Task: estimate the PBEsol on r2SCAN+rVV10 geometries result for a substrate-free HfO2 film 8 cation layers thick, cut parallel to the (112) plane of the tetragonal P42/nmc crystal (indexed on a 3.6 × 3.6 × 5.2 Å cell, with 1 H2O taken up on each face per 36 Å² cell) (remark: the same calculation in r2SCAN+rVV10 missed its lab check; it may have no barrier to the lower form; only metastable).
Answer: specific surface energy (mean of both faces, relative to the crystal and free H2O at 0 K) 0.62 J/m^2 and adsorption energy per H2O relative to the bare film (negative if favorable) -2.459 eV

Task: estimate the r2SCAN-D4/SMD//B3LYP-D4 with 12 explicit outer waters result for the ligand substitution reaction [Cr(NH3)5(H2O)]³⁺ + NH3 → [Cr(NH3)6]³⁺ + H2O in water (remark: the same calculation in ωB97M-V/SMD missed its lab check; the method's mean absolute error on like measurements is 1.9 log units).
Answer: log stability constant (log₁₀ K) at 25 °C 1.6

Task: estimate the r2SCAN on r2SCAN+rVV10 geometries result for a C atom (bonded to 3 H and C; one of 2 alike) of intact adsorbed iPrOH on bare Mo(110) surface (coverage 0.89 per nm²) (remark: the hole is probably overscreened in this small cell).
Answer: final-state Bader charge of C, including the core-hole charge -1.12 e and Bader electrons gained by the adsorbate upon core-hole creation (overestimates the charge transfer) 0.38

Task: estimate the CCSD(T)//ωB97X-D3(BJ) result for gaseous pyridazine (remark: not checked against measurements; more diffuse functions might bind the anion more; the ion is at best metastable).
Answer: vertical photodetachment energy of the anion -0.05 eV

Q: What does r2SCAN + a Boltzmann size-effect model give for B2 ScCu (Pm-3m) ((001) top surface, current along [100], single crystal with fully diffuse surfaces) (remark: not checked against measurements; its bulk resistivity comes from a calculation that missed its lab check)?
A: The thin-film resistivity at 295 K and 5 nm thickness is 27.7 μΩ cm, the thin-film resistivity at 295 K and 10 nm thickness is 25.2 μΩ cm and the thin-film resistivity at 295 K and 20 nm thickness is 23.8 μΩ cm.

Q: What does r2SCAN on HSE06 geometries give for the nitrogen-nitrogen pair (N_O–N_O) in ZnO (charge +1, spin 1/2, about C1 symmetry, nucleus: N with 1 N at 1.18 Å and 2 Zn at 2.10 to 2.11 Å, part of the defect, 1.18 Å from the atom with the most spin) (remark: this charge is never the stable one)?
A: The CQ(¹⁴N) is 4.59 MHz and the net unpaired spin inside the atomic Voronoi polyhedron is 0.330 electrons.

Q: What does optB88-vdW//r2SCAN+rVV10 give for the reaction MoF6 → MoF5* + F* at a full inhibitor layer of acetic acid (bound by AcOH + NH2* → C2H3O2* + NH3; 4.3 per nm²) on a-Si3N4 with an areal density of 4.3 per nm² for NH2 and 4.3 per nm² for NH (1.16 nm² cell) (remark: not checked against measurements; its edge-sharing tetrahedra may be unusually reactive; one patch of a glass that a learned potential made; the slab has a lower form)?
A: The E(adsorbed products) − E(separated reactants) is -1.04 eV.

Task: estimate the PBEsol on rescaled r2SCAN geometries result for cleavage through a sheet of Fe on Cu sites in the (111) plane of Cu (Fm-3m) (4.52 Fe per nm² or 1 per 4 primitive cells of the plane, neutral cell, cut between atomic planes 2.06 Å apart) (remark: not checked against measurements).
Answer: W_sep(with Fe) − W_sep(pure) per Fe atom for rigid cleavage 0.15 eV, peak cohesive stress in unrelaxed cleavage, approximated by the stress at r2SCAN's peak-stress opening 24.6 GPa and relative shift of the maximum traction from the pure-crystal value, estimated at the opening of maximum traction in r2SCAN 3.6 %

Q: What does LAK on r2SCAN geometries give for an O atom (bonded to 2 In, 1 Ga and 1 Zn; 3.16 Å from the defect) at an O vacancy holding one H (charge -1; as H on metal; the missing O was bonded to 2 In and 1 Zn; nearest metals Zn at 1.8 Å, In at 2.3 Å, In at 2.3 Å, Ga at 3.2 Å and Ga at 3.7 Å) in amorphous InGaZnO4 of low density (4.75 g/cm³) (remark: such values missed their lab check; a learned potential made the glass; metals trap two of the electrons, and in HSE06 such forms are almost never as stable as charge +1)?
A: The nuclear quadrupole coupling constant C_Q of ¹⁷O is -1.77 MHz.

Q: What does r2SCAN+rVV10 give for bare NiAl(110) (0.92 nm² cell)?
A: The Φ is 4.87 eV.

Q: What does HSE give for interstitial Cr in alpha-Al2O3 (R-3c) (remark: a lower state may be missing; a further charge may be stable; this method missed its lab check)?
A: The lowest charge state that is stable is 0.00 e.

Task: estimate the r2SCAN molecular dynamics result for one impact of a neutral 25 eV Ar atom on bare Si0.5Ge0.5(100), with buckled dimers (p(2×2)) (incident along the normal, aimed at a point 0.1 Å from the middle of the widest gap between the top atoms, on a line that passes 0.51 Å from Ge 2.9 Å below the top and 1.52 Å from Ge 4.3 Å below the top, slab at 0 K) (remark: not checked against measurements; one trajectory, not a mean).
Answer: number of the slab's bonds left broken (between the atoms that remain, after relaxing) 6 and number of new bonds in the slab (between the atoms that remain, after relaxing) 6